DFT results

## PbSnO3 in R-3c, In_Sn, 1 out of 6
HLE16 results
total spin moment per cell: 1 μB
highest spin moment of any atom: 0.143 μB

## Zr2N2O in I4/mmm, Zr_i^{0}, cell size N_atoms = 25
DFT (LDA) results
remark: doubtful: the moment doesn't fit the electron count, so bands are partly filled on this k-mesh
total spin moment per cell: 1.776 μB
highest spin moment of any atom: 1.011 μB

## Ca4MgS5 in Immm, V_Ca^{0} (site 2 of 2), cell size N_atoms = 30
r2SCAN+D3(BJ) results
remark: doubtful: the moment doesn't fit the electron count, so bands are partly filled on this k-mesh
total spin moment per cell: 1.215 μB
highest spin moment of any atom: 0.160 μB

## La3InO6 in Cmc21, Cd_In, 1 out of 4
DFT (r2SCAN) results
total spin moment per cell: 1 μB
highest spin moment of any atom: 0.532 μB